rhombohedral InAsF6 [R-3] by DFT (PBEsol) -> E_f -2.05 eV/atom
Pd5Ag2Se [I4mm] by MS-B86bl -> E_f -0.05 eV/atom
monoclinic CoCu6 [C2/m] by HSE06 hybrid DFT (remark: doubtful: it includes the strain energy of another functional's geometry) -> E_f 0.05 eV/atom
tetragonal BaAg2O2 [I41/amd] by WC -> E_f -1.24 eV/atom
Pb5HgS4Se2 [P-6m2] by HSE06 hybrid DFT -> E_f -0.38 eV/atom
monoclinic ordered Cs2Mg0.5Cd0.5Sn [Cm] by TM (remark: doubtful: it includes the strain energy of another functional's geometry) -> E_f -0.19 eV/atom
monoclinic CdScAlS2Te2 [C2] by r2SCAN meta-GGA -> E_f -1.06 eV/atom
monoclinic ordered ReS0.5Te0.75Se0.75 [Pm] by r²SCAN-L (remark: doubtful: it includes the strain energy of another functional's geometry) -> E_f -0.16 eV/atom